Calculated properties

At the transition-state theory on rev-vdW-DF2//r²SCAN+rVV10 level, the reaction Ge2H6(g) → GeH3* + GeH3* (dissociative adsorption) at two bonded surface atoms (bare Si and bare Si) on otherwise H-covered Si(110) (1.25 nm² cell) (remark: r2SCAN+rVV10 missed its lab check on barriers) shows a log10 of the rate of crossing the barrier in s⁻¹ (from the gas at 1 Torr, per free site, 400 °C) of 2.3, a log10 of the rate of crossing the barrier in s⁻¹ (from the gas at 1 Torr, per free site, 600 °C) of 2.2, a log10 of the rate of crossing the barrier in s⁻¹ (from the gas at 1 Torr, per free site, 800 °C) of 2.2, a log10 of the rate of crossing the barrier in s⁻¹ (from the gas at 1 Torr, per free site, 1000 °C) of 2.2, a log10 of the rate constant of crossing the barrier in s⁻¹ (from the adsorbed state, 400 °C) of 10.2 and a log10 of the rate constant of crossing the barrier in s⁻¹ (from the adsorbed state, 600 °C) of 10.8.

At the DFT-r2SCAN level, a N interstitial in α-quartz silica (P3$_{2}$21, #154) (charge 0, C1 symmetry, local vibrational mode: the only one, mainly a stretch of O-N) (remark: may lie within the host's longitudinal optical band) shows a share of the mode's kinetic energy (on the defect's N) of 0.53, a share of the mode's kinetic energy (on an O 1.32 Å from the defect's N) of 0.46 and an angle of the motion from the c axis (for the defect's N) of 74 degrees.

According to DFT-HSE06, a Si-on-N antisite defect in β-silicon nitride (N sublattice position coordinated by 3 Si atoms, mean separation 1.73 Å, total spin magnetization 1 μB (charge state 0), 0 μB (charge state -1), metastable state of the -1 defect) (remark: one charge is never the lowest (negative U)) has a mass-weighted displacement ΔQ between the charge states (0/-1) of 0.96 amu^½ Å and a largest displacement of an atom between the charge states (0/-1) of 0.14 Å.

According to DFT-HSE06, a Zn interstitial in wurtzite aluminum nitride (remark: a lower state may be missing; the host's gap may be too narrow; this method missed its lab check) has a transition level above valence band (+2/0) of 3.98 eV and a transition level below conduction band (+2/0) of 1.61 eV.

At the harmonic transition-state theory on rev-vdW-DF2 level, the surface reaction MoOCl$_{4}$(ads) + AlH$_{3}$(ads) → AlH$_{3}$Cl(ads) + MoOCl$_{3}$(ads) on Mo(110) (remark: this method missed its lab check on barriers; a bond is so stretched that an adsorbate may be little more than its pieces; the barrier may be far too high, as the path may not begin at the reactant's lowest pose; only an estimate, as no saddle converged) shows a log10 of the backward rate constant in s⁻¹ (300 °C, per site at unit coverages) of 1.4.

According to binary-encounter-Bethe (BEB) theory on Hartree-Fock orbitals with an ωB97M-V threshold, gaseous SeCl(OMe) (name: chloro(methoxo)selenium) (remark: not checked against measurements) has a total electron-impact ionization cross section at 10 eV of 0.200 Å², a total electron-impact ionization cross section at 12 eV of 0.614 Å², a total electron-impact ionization cross section at 15 eV of 1.67 Å², a total electron-impact ionization cross section at 20 eV of 4.02 Å², a total electron-impact ionization cross section at 30 eV of 7.45 Å² and a total electron-impact ionization cross section at 50 eV of 10.3 Å².

According to PBEsol ΔSCF on r²SCAN+rVV10 geometries, a Zr atom (bonded to 4 N, and to 2 O of the surface) of intact adsorbed Zr(NMe2)4 on hydroxylated m-HfO$_{2}$($\bar{1}$11) slab with 2.3 singly coordinated and 2.3 bridge-bonded OH groups per nm² of surface (adsorbed at an areal density of 0.76/nm²) (remark: not checked against measurements; at best metastable, as a reacted form is lower; less sure for a transition metal in a compound) has a core-level Zr 3d5/2 binding-energy shift (relative to Zr bonded to 4 N in gaseous Zr(NMe2)4) of 0.77 eV.

According to scalar-relativistic MP2, an isolated pair of neutral Fe and Ta atoms (lowest electronic state found, head-on collision, by centre-of-mass energy) (remark: not checked against measurements) has a distance of closest approach (at 300 eV) of 0.836 Å.

At the DFT-r2SCAN level, CdHf$_{2}$ (I4/mmm, #139) (r2SCAN-optimized geometry) shows a product ρλ of resistivity and mean free path (constant mean free path, along a) of 15.5 ×10⁻¹⁶ Ω m², a product ρλ of resistivity and mean free path (constant mean free path, along c) of 22.2 ×10⁻¹⁶ Ω m² and a product ρλ of resistivity and mean free path (constant mean free path, from the conductivity's mean over directions) of 17.2 ×10⁻¹⁶ Ω m².

At the B2GP-PLYP-D3(BJ)//ωB97X-D3(BJ) level, the gas-phase dissociative electron attachment e⁻ + Ta(NtBu)H2 → Ta(NtBu)H⁻ + H (remark: not checked against measurements; spin-contaminated) shows a thermochemical threshold energy at 0 K of 2.37 eV.

At the r²SCAN+rVV10 level, the reaction Hf-N + HF → Hf-F + H-N of one molecule with one Hf-N bond in amorphous-phase Hf$_{2}$Si$_{2}$O$_{5}$N$_{2}$ (for a single 2.09 Å bond selected for its low transition-state energy, attacked Hf coordinated by 3 O and 3 N, leaving N by 1 Si and 2 Hf at 111° and 122° to that bond) (remark: this method missed its lab check on reaction energies; a learned potential made the glass; other bonds change too; the search is unsure in glasses with a metal; the molecule falls apart with no barrier; the attacked bond doesn't fully break) shows a free energy of reaction (each gas at 1 bar, 25 °C) of -1.29 eV, a free energy of reaction (each gas at 1 bar, 400 °C) of -0.68 eV and a free energy of reaction (each gas at 1 bar, 900 °C) of 0.11 eV.

According to B3LYP-D4/C-PCM with no outer waters, the aqueous [SeO$_{3}$(OH)]⁻ ion (singlet with a tetrahedral ligand arrangement) has a highest harmonic wavenumber of 3704 cm-1.

According to DFT-HSE06, a Rh-for-Ta substitution in B-tantalum pentoxide (C2/c, #15) (remark: this charge state isn't settled) has a distance from the Rh atom to its nearest neighbour, O (charge +3) of 1.76 Å, a displacement of the Rh atom from the lattice site (charge +3) of 0.15 Å, a distance from the Rh atom to its nearest neighbour, O (charge +2) of 1.77 Å, a displacement of the Rh atom from the lattice site (charge +2) of 0.18 Å, a distance from the Rh atom to its nearest neighbour, O (charge +1) of 1.76 Å and a displacement of the Rh atom from the lattice site (charge +1) of 0.14 Å.

At the r²SCAN on HSE06 geometries level, the O self-interstitial in IGZO (P2/m, #10) (Ga and Zn ordered in rows, charge +1, spin 1/2, about Cs symmetry, nucleus: Ga with 5 O at 1.87 to 2.04 Å, 2.04 Å from the atom with the most spin) (remark: the state is in doubt; the isotropic part lacks core polarization; in a test radical the isotropic part was over 25% off the all-electron value) shows an isotropic ⁶⁹Ga hyperfine coupling a of -16.2 MHz and an axial ⁶⁹Ga hyperfine coupling b (A∥ = a + 2b) of -0.29 MHz.

At the r²SCAN+rVV10 level, a C atom (bonded to 2 H and 2 C) of intact adsorbed EtCOOH on clean Ir(111) surface (adsorbed at an areal density of 0.98/nm²) shows a bond length C-H of 1.09 Å, a shortest bond length C-C of 1.50 Å, a longest bond length C-C of 1.52 Å and a height above the adsorbate-free surface's top heavy atom of 4.5 Å.

At the r²SCAN with HSE06 band edges level, W on Si's site in Si2ON2 (Cmc21) shows a highest stable charge of 2 e and a lowest stable charge of -3 e.

At the DFT-r2SCAN level, interstitial Co (Co$_{\mathrm{i}}$) diffusion in niobium carbide (Fm$\bar{3}$m, #225) shows a Bader charge of Co (in the lowest state) of 0.13 e, a magnetic moment of Co (in the lowest state) of 0.0 μB, a relaxation volume (in the lowest state) of 14.2 Å³, a shortest Co-C distance (in the lowest state) of 1.93 Å and a shortest Co-Nb distance (in the lowest state) of 2.27 Å.

At the harmonic transition-state theory on RPBE//rev-vdW-DF2 level, the reaction CH3CHCHC(CH3)O* → CH3CCHC(CH3)O* + H* on Al/Ir-terminated IrAl(110) shows a log10 of the forward rate constant in s⁻¹ (200 °C) of 5.5, a log10 of the forward rate constant in s⁻¹ (300 °C) of 6.9, a log10 of the forward rate constant in s⁻¹ (400 °C) of 7.9, a log10 of the backward rate constant in s⁻¹ (300 °C, per site at unit coverages) of 3.3 and a log10 of the reaction probability per collision from the gas (300 °C) of -9.8.

At the B3LYP-D4/C-PCM with 12 explicit outer waters level, the monocation [Ni(CN)(H$_{2}$O)$_{5}$]⁺ in water solution (octahedral, triplet, ligand bound by 1 C; ligand, in any protonation state: cyanide) shows a mean bond length from Ni to the ligand's C of 2.036 Å, a mean bond length from Ni to water of 2.134 Å, a number of hydrogen bonds donated to the outer waters of 10 and a number of hydrogen bonds accepted from the outer waters of 7.

At the ωB97M-V//ωB97X-D3(BJ) level, the reactant complex of the gas-phase ligand exchange Si(CH3)3(N(CH3)2) + AlCl3 → SiCl(CH3)2(N(CH3)2) + Al(CH3)Cl2 (spin-zero state) (remark: not checked against measurements) shows an enthalpy at 298 K relative to the separated reactants of -171.8 kJ/mol.

According to r²SCAN+rVV10 on rescaled rev-vdW-DF2 geometries, Hf_Si in WSi$_{2}$(112) (tetragonal phase, Si termination, depth 0.5 Å) (remark: the same calculation in rev-vdW-DF2 missed its lab check on pure metals) has a substitution energy (Hf taken from solid Hf, Si returned to solid Si) of -0.05 eV and a segregation energy (from the like site 4.4 Å deep, negative if this site is favored) of -1.33 eV.

According to ωB97M-V//r²SCAN+rVV10, Si(nPr)Cl3 adsorbed on amorphous Al2O3 with 7.2 OH per nm² (coverage 0.90 per nm², reacted: split into SiC3H7Cl2 (on O) and Cl (unbound), 1 Si-Cl bond opened) (remark: not checked against measurements; one small patch, and a learned potential made the glass; the surface is metastable, as it has a lower form; other products may be lower) has a reactive adsorption energy from the gas (negative if exothermic) of -1.45 eV.

At the DFT-PBEsol level, a single Mo adatom on W(110) with Zn in a quarter of its top layer (remark: the same calculation in r2SCAN+rVV10 missed its lab check on metal adatoms; the added element's arrangement is assumed) shows an adsorption energy from the free atom (negative if bound) of -6.181 eV.

At the rev-vdW-DF2 level, Ru(10$\bar{1}$1) with adsorbed cyclo-CH(CH$_{2}$CH$_{3}$)CH$_{2}$CH$_{2}$CH$_{2}$CH$_{2}$CH$_{2}$ shows a longest C-C bond length within the adsorbate of 1.53 Å and a C-H bond length within the adsorbate of 1.14 Å.